First-principles data

| Crystal | Space group | Case | Method | Substitution energy [eV] |
|---|---|---|---|---|
| ScCo₂ZnGe₂ | No. 164 | magnesium on the zinc site (Mg_Zn), 1/6 substitution | r2SCAN meta-GGA | -0.02 |
| β-Ti₃Au | No. 223 | niobium on the gold site (Nb_Au), 1/8 substitution | SevenNet-l3i5 (machine-learned potential) | 1.56 |
| MgC2 | P42/mnm | Te substituting for Mg, 1 in 8 | HSE06 hybrid DFT | 5.42 |
| Ti₂Nb₄CN₅ | No. 1 | oxygen on the nitrogen site (O_N) (site 1 of 5), 1/15 substitution | SevenNet-l3i5 (machine-learned potential) | -1.35 |